Calculations on a neutral calcium vacancy in CaCo₂As₂ [I4/mmm, no. 139] (25-site supercell) with r2SCAN meta-GGA yield a mean density of states in a window of roughly ±0.4 eV centred on EF of 0.545 states/eV per atom, a DOS spin polarization near EF of 8.47 %, a net magnetic moment of the simulation cell (spin only) of 7.172 μB and a maximum local spin moment of 0.771 μB. Calculations on a neutral titanium-on-niobium antisite in TiTaNbC₃ [P3m1, no. 156] (24-site supercell) with MS2 yield a mean density of states in a window of roughly ±0.4 eV centred on EF of 0.305 states/eV per atom. With r2SCAN meta-GGA, we obtain for substitutional manganese on the ruthenium site in RuCuAl₄ [P4/nmm, no. 129] (1 out of 4) a mean density of states in a window of roughly ±0.4 eV centred on EF of 0.434 states/eV per atom, a DOS spin polarization near EF of -9.92 % and a maximum local spin moment of 3.347 μB. Calculations on a neutral niobium vacancy in TiNbCN [R3m, no. 160] (28-site supercell) with r2SCAN+rVV10 yield a mean density of states in a window of roughly ±0.4 eV centred on EF of 0.272 states/eV per atom. With DFT (PBEsol), we obtain for a neutral magnesium self-interstitial in Cd₃MgSe₄ [R3̄m, no. 166] (32-site supercell) a mean density of states in a window of roughly ±0.4 eV centred on EF of 0.087 states/eV per atom. Calculations on LiAl [I41/amd] (under -0.75% of biaxial strain in the (001) plane) with r2SCAN meta-GGA (remark: doubtful: the k-mesh, or the interpolation on it, may be too coarse) yield a mean density of states in a window of roughly ±0.4 eV centred on EF of 0.133 states/eV per atom. Calculations on a neutral Ta interstitial in TaAl [P4/mmm] (32-atom cell) with DFT (PBE) yield a mean density of states in a window of roughly ±0.4 eV centred on EF of 0.523 states/eV per atom. Calculations on AlGa₃ [Pm3̄m, no. 221] with DFT (PBEsol) yield a mean density of states in a window of roughly ±0.4 eV centred on EF of 0.397 states/eV per atom.